{"compound": "(101)-oriented alpha-cristobalite SiO2 with 4.9 Q3 Si-OH surface sites per nm²", "system": "band of the umbrella of CH3 bonded to C (mixed with the wag of CH2 bonded to C and N; 2 modes per cell) at the reacting site after the step O-H* + SiMe3(NEt2) → O-SiMe2(NEt2)* + CH4, 1.6 nm² cell", "method": "r2SCAN+rVV10", "remark": "not checked against measurements; the product may have lower forms", "infrared intensity (per cell, field normal to the surface) [km/mol]": 21}